{"formula": "AsSiTe3", "sg": "R-3, No. 148", "xc": "r2SCAN+rVV10", "bulk modulus [GPa]": 28}